First-principles data

At the r2SCAN+rVV10 level, Te₄O₉ [R3̄] shows a Te c-axis RMS displacement at 298 K of 0.090 Å, an rms displacement of Te perpendicular to c at 298 K of 0.076 Å, an O c-axis RMS displacement at 298 K of 0.105 Å and an rms displacement of O perpendicular to c at 298 K of 0.100 Å. According to r²SCAN, Ca5MnS6 [C2/m] (at 300 K) has a cubic anharmonic force as a percentage of the harmonic force at classical thermal displacements of 17 and a % of heat-carrying phonon scattering from 4ph processes of 20. At the r²SCAN level, K₂Zr₃OF₁₂ [R3̄m] shows a highest polar LO phonon frequency of 688 cm⁻¹. At the r²SCAN level, Ca₂LaTaO₆ [Pc] (remark: signs depend on the cell's orientation) shows an ionic Pockels coefficient r23 of -2.31 pm/V, an ionic Pockels coefficient r42 of -2.17 pm/V, an ionic Pockels coefficient r51 of 2.27 pm/V, an ionic Pockels coefficient r13 of 2.02 pm/V, an ionic Pockels coefficient r11 of -1.67 pm/V and an ionic Pockels coefficient r31 of 1.61 pm/V. At the HSE06 level, SrCoF5 [C2/c] shows an ion-clamped dielectric constant of 2.21, a refractive index n of 1.49, a birefringence magnitude of 0.053, a reflectivity below the band gap of 0.038 and an electronic polarisability of 7.60 Å³ per formula unit. At the r2SCAN+rVV10 level, Cu₂CdGeTe₂Se₂ [C2] (remark: without LO-TO splitting) shows an ω_max(Γ) of 251 cm⁻¹. According to r2SCAN+rVV10, Sc₃In₃HfSe₈ [R3̄m] (remark: without LO-TO splitting) has an ω_max(Γ) of 273 cm⁻¹. According to HSE06 + SOC, electron transport in Ga₂Se₂S [Cc] has a highest power factor normalised by the relaxation time at 300 K of 1.9 ×10¹⁰ W/(m K² s), a highest power factor normalised by the relaxation time at 600 K of 5.5 ×10¹⁰ W/(m K² s) and a highest power factor normalised by the relaxation time at 900 K of 17 ×10¹⁰ W/(m K² s).